Simulation summary

Crystal & System & Theory & Remark & Result \\
\hline
Si$_{30}$C$_{10}$O$_{55}$H$_{30}$ model of organosilicate glass (SiCOH) with a methyl-to-silicon ratio of 1:3 & reaction Si-CH3 + HBr → Si-Br + CH4 of one molecule with one Si-CH3 bond, product configuration for scission of one 1.83 Å bond selected as typical, originally with 3 O and 1 C on the attacked Si and 3 H and 1 Si on the outgoing C, whose other bonds lay at 110°, 110° and 112° to it & r²SCAN+rVV10 & the glass is a bond-switching model & Bader effective charge of the Si being attacked 3.15 e; q$_{Bader}$(Br of the molecule) -0.70 e \\
a-SiO$_{2}$ with OH:Si = 1:6 (Si$_{36}$O$_{75}$H$_{6}$ cell) & reaction Si-OH + CH3OH → Si-OCH3 + H2O of one molecule with one Si-OH bond, at one 1.61 Å bond picked as typical, with the attacked Si bonded to 4 O, and the leaving O to 1 H and 1 Si at an angle of 127° to the bond, with the molecule beside it, before it reacts & r²SCAN+rVV10 & the glass is a bond-switching model & Bader effective charge of the Si being attacked 3.26 e; AIM charge on the departing oxygen atom -1.47 e; q$_{Bader}$(O of the molecule) -1.18 e; Bader charge on the transferred H atom 0.62 e \\
hydrogenated amorphous silicon carbide (SiC:H) with 42% H (modelled as Si40C44H60) & reaction Si-C + H2S → Si-SH + H-C of one molecule with one Si-C bond, at one 1.89 Å bond picked for a low product, with the attacked Si bonded to 4 C, and the leaving C to 1 H and 3 Si at angles of 84°, 113° and 116° to the bond, before the molecule comes & r²SCAN+rVV10 & the glass is a bond-switching model & Bader effective charge of the Si being attacked 2.78 e; AIM charge on the departing carbon atom -2.03 e \\
Si$_{4}$O$_{5}$N$_{2}$ in non-crystalline form & reaction Si-O + HBr → Si-Br + H-O of one molecule with one Si-O bond, for a single Si–O bond of 1.64 Å chosen as representative, the attacked Si having 3 O and 1 N nearest neighbours and the leaving O having 2 Si subtending 117°, molecule adjacent prior to reaction & r²SCAN+rVV10 & a learned potential made the glass & Bader effective charge of the Si being attacked 3.23 e; AIM charge on the departing oxygen atom -1.64 e; q$_{Bader}$(Br of the molecule) -0.13 e; Bader charge on the transferred H atom 0.16 e \\
amorphous silicon oxycarbide with 9% C and no H (modelled as Si42C10O64) & reaction Si-C + H2S → Si-SH + H-C of one molecule with one Si-C bond, at one 1.93 Å bond picked as typical, with the attacked Si bonded to 2 O and 2 C, and the leaving C to 4 Si at angles of 108°, 111° and 127° to the bond, before the molecule comes & r²SCAN+rVV10 & the glass is a bond-switching model & Bader effective charge of the Si being attacked 3.00 e; AIM charge on the departing carbon atom -2.74 e \\
ordinary-density a-SiO$_{2}$ constructed with a bond-switching algorithm & reaction Si-O + HCl → Si-Cl + H-O of one molecule with one Si-O bond, at one typical 1.62 Å bond of the attacked SiO4 unit, leaving O shared by 2 Si with a bond angle of 127°, transition-state values & r²SCAN+rVV10 & the glass is a bond-switching model; the highest of 2 saddles & Bader effective charge of the Si being attacked 3.19 e; AIM charge on the departing oxygen atom -1.49 e; q$_{Bader}$(Cl of the molecule) -0.75 e; Bader charge on the transferred H atom 0.67 e \\